Computed values

wurtzite AlN(0001) capacitor with short-circuited Pt(111) electrodes, 8 cation planes thick, fcc Pt strained to fit the film, abrupt single-domain model, with 1/3 N removed and 1/3 O added for each outermost cation at its top interface by PBEsol on r²SCAN+rVV10 geometries (remark: not checked against measurements; an electrode reconstructed; such voltages were far off in lab checks, mostly with the wrong sign) → built-in voltage (Φ_Bn,top − Φ_Bn,bottom)/q at D = 0 -0.42 V
gaseous CrO(NH2)(OH)Cl2 by ωB97M-V//ωB97X-D3(BJ) (remark: spin-contaminated; hybrids probably favor this open-shell state too much) → triplet energy relative to the singlet state 0.2 kJ/mol